The initial uptake of HfCl4 after the inhibitor bis(dimethylamino)dimethylsilane (100 Pa; a layer with a one-molecule gap in each cell wherever it stays) on clean W(110) compared with amorphous SiO2 with an OH density of 4.1 nm⁻² (at 10 Pa precursor) was studied in transition-state theory on rev-vdW-DF2//r2SCAN+rVV10 (no better than guessing on published processes) (remark: this method missed its lab check on sticking probabilities; first steps on ideal surfaces, not a film's selectivity; one patch of a glass that a learned potential made; the slab has a lower form; this approach missed its lab check on selectivity; uptake on SiO2 may be too high; uptake on W(110) may be too high), where its log10(R_W(110)/R_SiO2) for uptake at 150 °C equals 2.3 and its log10(R_W(110)/R_SiO2) for uptake at 250 °C equals 2.8.